Within HISS, the (100) surface of Y3InS (Cmcm) (5.8 Å film) is found to have a theoretical band gap of 0.0 eV. Within HSE06, a Co<sub>2</sub>SnGe(001) slab (P2<sub>1</sub>/c) (film thickness 13.4 Å) is found to have a theoretical band gap of 0.0 eV. Within HSE06, the (100) surface of Si (P21/m) (14.2 Å film, hydrogen-capped) is found to have a theoretical band gap of 1.5 eV. As measured, bulk Si (adamantine, Fd-3m) has a band gap of 1.12 eV (300 K). Within HSE06, the (010) face of Ca2RhGeSn (C2/m, monoclinic) (6.6 Å film) is found to have a theoretical band gap of 0.0 eV. Within HSE06, SrCa<sub>3</sub>Pt<sub>2</sub>Cu<sub>2</sub>Al<sub>8</sub> (Cm) is found to have a theoretical band gap of 0.0 eV. a MgCd<sub>4</sub>Se<sub>5</sub>(100) slab (I-4) (film thickness 19.1 Å) was studied in r2SCAN, where its theoretical band gap equals 0.9 eV. Within HSEsol, Ir<sub>3</sub>Ni (Pmmm) is found to have a theoretical band gap of 0.0 eV. a Cd<sub>3</sub>Zn<sub>2</sub>S<sub>2</sub>Se<sub>3</sub>(11-20) slab (R3m) (film thickness 4.1 Å) was studied in HSE06, where its theoretical band gap equals 3.1 eV.